DFT results

r²SCAN+rVV10 run on amorphous Nb11Zr10Te79 oxide (remark: a learned potential made the glass) finished: density = 5.383 g/cm³, Young's modulus = 53.1 GPa, mean coordination of the cations = 4.44, mean bond length = 1.981 Å, formation energy = -1.57 eV/atom
r²SCAN+rVV10 run on amorphous As35Ge23In10Se32 (remark: a learned potential made the glass) finished: density = 4.969 g/cm³, Young's modulus = 30.7 GPa, mean coordination = 3.16, mean bond length = 2.527 Å, formation energy = -0.120 eV/atom
HSE06 run on melt-quenched amorphous SiO2–SrO–MgO (39 mol% SiO2, 39 mol% SrO, 22 mol% MgO) (remark: a learned potential made the glass) finished: theoretical gap with tail states = 5.24 eV
r²SCAN with HSE06's shift run on melt-quenched amorphous Se51Si24Ge15Sb10 (remark: a learned potential made the glass; this method failed a lab check: Tauc gap, between like materials) finished: theoretical Tauc gap = 1.39 eV
r²SCAN with HSE06's shift run on amorphous As46Se29S20Te5 (remark: a learned potential made the glass; this method failed a lab check: Tauc gap, between like materials) finished: theoretical Tauc gap = 1.45 eV
r²SCAN with HSE06's shift run on melt-quenched amorphous Si0.79Al0.21O1.35N0.36 (remark: a learned potential made the glass) finished: theoretical Tauc gap = 5.91 eV, refractive index at 633 nm = 1.646
r²SCAN+rVV10 run on melt-quenched amorphous SiO2–MgO–TiO2 (61 mol% SiO2, 32 mol% MgO, 7 mol% TiO2) (remark: a learned potential made the glass) finished: density = 2.635 g/cm³, Young's modulus = 83.5 GPa, mean coordination of the cations = 4.28, mean bond length = 1.787 Å, formation energy = -2.99 eV/atom
r²SCAN+rVV10 run on melt-quenched amorphous Hf0.75Sc0.25O1.66N0.14 (remark: a learned potential made the glass) finished: density = 8.443 g/cm³, Young's modulus = 158 GPa, mean coordination of the cations = 6.31, mean bond length = 2.112 Å, formation energy = -3.58 eV/atom
r²SCAN+rVV10 run on amorphous Ge29Sn8Se42S21 (remark: a learned potential made the glass) finished: density = 4.053 g/cm³, Young's modulus = 19.9 GPa, mean coordination = 2.71, mean bond length = 2.406 Å, formation energy = -0.254 eV/atom
r2SCAN run on melt-quenched amorphous HfO2–Al2O3 (82.4 mol% HfO2, 17.6 mol% Al2O3) (remark: a learned potential made the glass) finished: static dielectric constant = 16.8
r²SCAN with HSE06's shift run on amorphous Zn46In26Ge16Ga12 oxide (remark: a learned potential made the glass) finished: refractive index at 633 nm = 2.019
r²SCAN with HSE06's shift run on melt-quenched amorphous Se73Ge15P12 (remark: a learned potential made the glass) finished: refractive index at 1550 nm = 2.592
r2SCAN run on melt-quenched amorphous Al2O3–HfO2–ZrO2 (22.7 mol% Al2O3, 42.9 mol% HfO2, 34.4 mol% ZrO2) (remark: a learned potential made the glass) finished: static dielectric constant = 16.1
r²SCAN+rVV10 run on melt-quenched amorphous In2O3-Ga2O3 (39 mol% Ga2O3, balance In2O3) (remark: a learned potential made the glass) finished: density = 6.339 g/cm³, Young's modulus = 118 GPa, mean coordination of the cations = 5.27, mean bond length = 2.068 Å, formation energy = -1.87 eV/atom
r²SCAN with HSE06's shift run on melt-quenched amorphous Te48Ge25Sb20Si7 (remark: a learned potential made the glass; this method failed a lab check: Tauc gap, between like materials) finished: theoretical Tauc gap = 0.608 eV
r²SCAN+rVV10 run on melt-quenched amorphous Si0.81Mg0.19O1.58N0.16 (remark: a learned potential made the glass) finished: density = 2.551 g/cm³, Young's modulus = 91.8 GPa, mean coordination of the cations = 4.10, mean bond length = 1.721 Å, formation energy = -2.76 eV/atom
r²SCAN with HSE06's shift run on amorphous Al58Sc34Hf8 oxide (remark: a learned potential made the glass) finished: theoretical Tauc gap = 5.78 eV, refractive index at 633 nm = 1.857
r2SCAN run on melt-quenched amorphous Zr0.93Si0.07O1.24N0.51 (remark: a learned potential made the glass) finished: static dielectric constant = 24.9
r²SCAN with HSE06's shift run on melt-quenched amorphous SiO2–La2O3–BaO–K2O (82 mol% SiO2, 6 mol% La2O3, 8.7 mol% BaO, 3.3 mol% K2O) (remark: a learned potential made the glass) finished: refractive index at 633 nm = 1.588
r²SCAN with HSE06's shift run on melt-quenched amorphous SiO2–Al2O3–GeO2 (62.5 mol% SiO2, 25 mol% Al2O3, 12.5 mol% GeO2) (remark: a learned potential made the glass) finished: theoretical Tauc gap = 5.47 eV, refractive index at 633 nm = 1.553
r²SCAN+rVV10 run on melt-quenched amorphous Si0.75La0.19B0.06O0.5N0.92 (remark: a learned potential made the glass) finished: density = 3.677 g/cm³, Young's modulus = 135 GPa, mean coordination of the cations = 4.48, mean bond length = 1.961 Å, formation energy = -1.83 eV/atom
r²SCAN with HSE06's shift run on melt-quenched amorphous Ta2O5-TiO2 (molar ratio 77:23) (remark: a learned potential made the glass) finished: theoretical Tauc gap = 4.32 eV, refractive index at 633 nm = 2.170
r²SCAN with HSE06's shift run on melt-quenched amorphous Te59Ge20P14S7 (remark: a learned potential made the glass; this method failed a lab check: Tauc gap, between like materials) finished: theoretical Tauc gap = 0.624 eV
r²SCAN+rVV10 run on amorphous Si80B20 oxynitride with 26% N (remark: a learned potential made the glass) finished: density = 2.308 g/cm³, Young's modulus = 88.3 GPa, mean coordination of the cations = 3.77, mean bond length = 1.620 Å, formation energy = -2.32 eV/atom